First-principles data

We ran hybrid DFT (HSE06) on the (001) surface of Au2Ga5 (C2/c) (9.8 Å film) (remark: doubtful: it includes the strain energy of another functional's geometry) and found that its surface energy is 0.5 J/m².

When a slab cut parallel to the (010) plane of MoPt2Si2Ge (slab thickness of about 9 Å, surface indexed in the ordered cell) is calculated with DFT (LDA), the density of states within about 0.2 eV of the Fermi level is 0.546 states/eV per atom.